Calculated properties

Chevrel-phase YMo₆S₈ (r2SCAN-relaxed structure) was studied in PBEsol + Boltzmann transport with a constant relaxation time (remark: the same calculation in r2SCAN missed its lab check on Hall coefficients for a constant mean free path; so anisotropic that a polycrystal's value can lie far from the mean), where its low-field Hall coefficient R_0 for H ∥ a at T = 295 K equals 12.5 ×10⁻¹⁰ m³/C, its ordinary part of the weak-field Hall coefficient at 295 K for H//c (R_H < 0 if electron-like) equals 57.3 ×10⁻¹⁰ m³/C and its directional mean of the ordinary Hall coefficient for ω_cτ ≪ 1 at 295 K (R_H < 0 for electrons) equals 27.4 ×10⁻¹⁰ m³/C.
Ba2Bi (I4/mmm) (r2SCAN structure) was studied in LAK + Boltzmann transport with a constant relaxation time (remark: the same calculation in r2SCAN missed its lab check on Hall coefficients for a constant mean free path; without dispersion, so weakly bound layers or chains may lie too far apart; the mean Hall coefficient's sign depends on the scattering that is assumed; so anisotropic that a polycrystal's value can lie far from the mean), where its low-field Hall coefficient R_0 for H ∥ a at T = 295 K equals 15.4 ×10⁻¹⁰ m³/C, its ordinary part of the weak-field Hall coefficient at 295 K for H//c (R_H < 0 if electron-like) equals -3.95 ×10⁻¹⁰ m³/C and its directional mean of the ordinary Hall coefficient for ω_cτ ≪ 1 at 295 K (R_H < 0 for electrons) equals 8.98 ×10⁻¹⁰ m³/C.
bcc calcium (r2SCAN-relaxed structure) was studied in r²SCAN + Boltzmann transport with a constant mean free path (remark: this method missed its lab check; the lattice has imaginary phonons at 295 K in one or more functionals; the bands' parts of the mean Hall coefficient nearly cancel, so unequal scattering could change even its sign), where its 295 K ordinary Hall coeff. (low field, − for electrons, + for holes) equals -1.30 ×10⁻¹⁰ m³/C.
Within HSE06 + Boltzmann transport with a constant relaxation time, ScNiC2 (P4/nmm) (r2SCAN structure) (remark: the same calculation in r2SCAN missed its lab check on Hall coefficients for a constant mean free path; the mean Hall coefficient's sign depends on the scattering that is assumed) is found to have a low-field Hall coefficient R_0 for H ∥ a at T = 295 K of 0.756 ×10⁻¹⁰ m³/C, an ordinary part of the weak-field Hall coefficient at 295 K for H//c (R_H < 0 if electron-like) of 2.35 ×10⁻¹⁰ m³/C and a directional mean of the ordinary Hall coefficient for ω_cτ ≪ 1 at 295 K (R_H < 0 for electrons) of 1.29 ×10⁻¹⁰ m³/C.
Within r²SCAN + Boltzmann transport with a constant relaxation time, Heusler LaAg₂In (r2SCAN-relaxed structure) (remark: this method missed its lab check on Hall coefficients for a constant mean free path; the lattice has imaginary phonons at 295 K in one or more functionals) is found to have a 295 K ordinary Hall coeff. (low field, − for electrons, + for holes) of 0.182 ×10⁻¹⁰ m³/C.
ZrIrSn (P6̄2c, #190) (r2SCAN-relaxed structure) was studied in HSE06 + Boltzmann transport with a constant mean free path (remark: the same calculation in r2SCAN missed its lab check; so anisotropic that a polycrystal's value can lie far from the mean), where its low-field Hall coefficient R_0 for H ∥ a at T = 295 K equals -9.56 ×10⁻¹⁰ m³/C, its ordinary part of the weak-field Hall coefficient at 295 K for H//c (R_H < 0 if electron-like) equals -27.1 ×10⁻¹⁰ m³/C and its directional mean of the ordinary Hall coefficient for ω_cτ ≪ 1 at 295 K (R_H < 0 for electrons) equals -15.4 ×10⁻¹⁰ m³/C.
Within HSE06 + Boltzmann transport with a constant relaxation time, ScBe5 (P6/mmm) (r2SCAN structure) (remark: the same calculation in r2SCAN missed its lab check on Hall coefficients for a constant mean free path) is found to have a low-field Hall coefficient R_0 for H ∥ a at T = 295 K of 2.29 ×10⁻¹⁰ m³/C, an ordinary part of the weak-field Hall coefficient at 295 K for H//c (R_H < 0 if electron-like) of 0.812 ×10⁻¹⁰ m³/C and a directional mean of the ordinary Hall coefficient for ω_cτ ≪ 1 at 295 K (R_H < 0 for electrons) of 1.80 ×10⁻¹⁰ m³/C.
Within r²SCAN + spin-orbit coupling + Boltzmann transport with a constant mean free path, LiIrB (Fddd, #70) (r²SCAN geometry, a < b < c setting) (remark: the same calculation in r2SCAN missed its lab check) is found to have a low-field Hall coefficient R_0 for H ∥ a at T = 295 K of 31.2 ×10⁻¹⁰ m³/C, a weak-field ordinary Hall coefficient at 295 K with the magnetic field along the b axis of 21.3 ×10⁻¹⁰ m³/C, an ordinary part of the weak-field Hall coefficient at 295 K for H//c (R_H < 0 if electron-like) of -23.2 ×10⁻¹⁰ m³/C and a directional mean of the ordinary Hall coefficient for ω_cτ ≪ 1 at 295 K (R_H < 0 for electrons) of 9.75 ×10⁻¹⁰ m³/C.
La₃Pt₄ (R3̄, #148) (r2SCAN-relaxed structure) was studied in r²SCAN + spin-orbit coupling + Boltzmann transport with a constant relaxation time (remark: the same calculation in r2SCAN missed its lab check on Hall coefficients for a constant mean free path; the mean Hall coefficient's sign depends on the scattering that is assumed), where its low-field Hall coefficient R_0 for H ∥ a at T = 295 K equals -2.11 ×10⁻¹⁰ m³/C, its ordinary part of the weak-field Hall coefficient at 295 K for H//c (R_H < 0 if electron-like) equals 8.07 ×10⁻¹⁰ m³/C and its directional mean of the ordinary Hall coefficient for ω_cτ ≪ 1 at 295 K (R_H < 0 for electrons) equals 1.28 ×10⁻¹⁰ m³/C.
Within LAK + Boltzmann transport with a constant relaxation time, Y3Pd2Si3 (Cmcm) (r2SCAN structure, axes a < b < c) (remark: the same calculation in r2SCAN missed its lab check on Hall coefficients for a constant mean free path; so anisotropic that a polycrystal's value can lie far from the mean) is found to have a low-field Hall coefficient R_0 for H ∥ a at T = 295 K of -8.21 ×10⁻¹⁰ m³/C, a weak-field ordinary Hall coefficient at 295 K with the magnetic field along the b axis of 7.51 ×10⁻¹⁰ m³/C, an ordinary part of the weak-field Hall coefficient at 295 K for H//c (R_H < 0 if electron-like) of 10.2 ×10⁻¹⁰ m³/C and a directional mean of the ordinary Hall coefficient for ω_cτ ≪ 1 at 295 K (R_H < 0 for electrons) of 3.18 ×10⁻¹⁰ m³/C.
Within r²SCAN + spin-orbit coupling + Boltzmann transport with a constant mean free path, HfIrSn (P6̄2m, #189) (r2SCAN-relaxed structure) (remark: the same calculation in r2SCAN missed its lab check; so anisotropic that a polycrystal's value can lie far from the mean; numerically unsure, as it hardly conducts in one direction) is found to have a low-field Hall coefficient R_0 for H ∥ a at T = 295 K of 21.2 ×10⁻¹⁰ m³/C, an ordinary part of the weak-field Hall coefficient at 295 K for H//c (R_H < 0 if electron-like) of 156 ×10⁻¹⁰ m³/C and a directional mean of the ordinary Hall coefficient for ω_cτ ≪ 1 at 295 K (R_H < 0 for electrons) of 66.3 ×10⁻¹⁰ m³/C.
Cu2Al3 (P-3m1) (r2SCAN structure) was studied in r²SCAN + Boltzmann transport with a constant mean free path (remark: this method missed its lab check), where its low-field Hall coefficient R_0 for H ∥ a at T = 295 K equals 3.01 ×10⁻¹⁰ m³/C, its ordinary part of the weak-field Hall coefficient at 295 K for H//c (R_H < 0 if electron-like) equals 2.21 ×10⁻¹⁰ m³/C and its directional mean of the ordinary Hall coefficient for ω_cτ ≪ 1 at 295 K (R_H < 0 for electrons) equals 2.74 ×10⁻¹⁰ m³/C.
Within r²SCAN + Boltzmann transport with a constant relaxation time, CaAuCd (Pnma, #62) (r²SCAN meta-GGA geometry, axes labelled c, a, b from longest to shortest) (remark: this method missed its lab check on Hall coefficients for a constant mean free path; a component's sign depends on the scattering that is assumed) is found to have a low-field Hall coefficient R_0 for H ∥ a at T = 295 K of 3.89 ×10⁻¹⁰ m³/C, a weak-field ordinary Hall coefficient at 295 K with the magnetic field along the b axis of -2.39 ×10⁻¹⁰ m³/C, an ordinary part of the weak-field Hall coefficient at 295 K for H//c (R_H < 0 if electron-like) of -0.171 ×10⁻¹⁰ m³/C and a directional mean of the ordinary Hall coefficient for ω_cτ ≪ 1 at 295 K (R_H < 0 for electrons) of 0.443 ×10⁻¹⁰ m³/C.
Within LAK + Boltzmann transport with a constant mean free path, rock-salt YP (Fm-3m) (r2SCAN structure) (remark: the same calculation in r2SCAN missed its lab check; its Fermi surface is small, so slight doping could change this greatly) is found to have a 295 K ordinary Hall coeff. (low field, − for electrons, + for holes) of -39.8 ×10⁻¹⁰ m³/C.
Within LAK + Boltzmann transport with a constant mean free path, NaTl-type LiCd (r2SCAN-relaxed structure) (remark: the same calculation in r2SCAN missed its lab check) is found to have a 295 K ordinary Hall coeff. (low field, − for electrons, + for holes) of 0.678 ×10⁻¹⁰ m³/C.
Within HSE06 + Boltzmann transport with a constant mean free path, Lu₅Ge₃ (P6₃/mcm, #193) (r2SCAN-relaxed structure) (remark: the same calculation in r2SCAN missed its lab check) is found to have a low-field Hall coefficient R_0 for H ∥ a at T = 295 K of -6.44 ×10⁻¹⁰ m³/C, an ordinary part of the weak-field Hall coefficient at 295 K for H//c (R_H < 0 if electron-like) of -22.8 ×10⁻¹⁰ m³/C and a directional mean of the ordinary Hall coefficient for ω_cτ ≪ 1 at 295 K (R_H < 0 for electrons) of -11.9 ×10⁻¹⁰ m³/C.